Calculated properties

Within r²SCAN on r²SCAN+rVV10 geometries, a Mo atom (in ClMoO2; bonded to 2 O and Cl, and to Ge of the surface) of the adsorbed product of the step Ge-H* + MoO2Cl2 → Ge-MoO2Cl* + HCl on Ge(111), with one H on each top Ge atom (coverage 0.80 per nm²) (remark: the product may have lower forms) is found to have a Bader effective charge of molybdenum in the ground state of 2.07 e.

A Mo atom (bonded to O and 4 Cl, and to F of the surface) of intact adsorbed MoOCl4 on monoclinic HfO$_2$($\bar{1}$11) fluorinated to 18.3 F atoms/nm² (adsorbate coverage of 0.76 per nm²) was studied in r²SCAN on r²SCAN+rVV10 geometries (remark: the surface is metastable, as it has a lower form), where its Bader effective charge of molybdenum in the ground state equals 2.41 e, its Bader atomic charge q(Mo) in the core-hole final state, hole charge counted equals 2.06 e and its extra electrons in the adsorbate's Bader volumes with the core hole relative to the ground state (overestimate of charge transfer) equals 0.06.

Within r²SCAN, interstitial Mo in HfC [Fm$\bar{3}$m] is found to have a Bader charge on Mo of 0.94 e, a μ(Mo) of 0 Bohr magnetons, a V$_{rel}$ of 27.8 Å3, a shortest Mo-C interatomic distance of 1.98 angstrom and a shortest Mo-Hf interatomic distance of 2.47 angstrom.

Within r²SCAN, a pair made of a Ta dopant on a Mo site and a N dopant on a S site in 2H-MoS$_2$ [P6$_3$/mmc] (2H polytype, at the measured lattice, charge 0, atom: Mo with 1 N at 2.00 Å and 5 S at 2.40 to 2.43 Å, 2.0 Å from the defect) is found to have a ground-state partial charge on molybdenum from Bader analysis of 1.39 e and a Bader charge difference Δq of Mo (defective minus pristine crystal) of 0.13 e.

A surface Mo atom (bonded to 10 Mo, and to 3 C of the adsorbate; 0.1 Å above the adsorbate-free surface's top heavy atom) beside the adsorbed product of the step CoCp2 → Co(C5H5)* + C5H5* on bare Mo(110) (coverage 0.89 per nm²) was studied in r²SCAN on r²SCAN+rVV10 geometries (remark: the product may have lower forms), where its Bader effective charge of molybdenum in the ground state equals 0.28 e and its Bader atomic charge q(Mo) in the core-hole final state, hole charge counted equals -0.17 e.

interstitially incorporated Mo in amorphous MgSiO$_3$ (charge state q = +3, lowest-energy site per supercell, averaged over supercells) was studied in r²SCAN (remark: a learned potential made the glass), where its Bader charge of Mo equals 1.92 e and its net spin magnetization equals 3 Bohr magnetons.

Within r²SCAN on r²SCAN+rVV10 geometries, a Mo atom (bonded to 5 Cl, and to O of the surface) of intact adsorbed MoCl5 on amorphous Al$_2$O$_3$ with 7.2 OH groups/nm² (adsorbate coverage of 0.90 per nm²) (remark: one small patch, and a learned potential made the glass; the surface is metastable, as it has a lower form) is found to have a Bader effective charge of molybdenum in the ground state of 2.15 e and a local spin moment m$_s$(Mo) in the ground state of 0.85 Bohr magnetons.

Within r²SCAN, a Mo dopant on a Nb site in Nb$_4$N$_3$ [I4/mmm] (lowest-energy inequivalent site) is found to have a Bader charge on Mo of 0.80 e, a μ(Mo) of 0 Bohr magnetons, a V$_{rel}$ of -2.0 Å3 and a shortest Mo-N interatomic distance of 2.14 angstrom.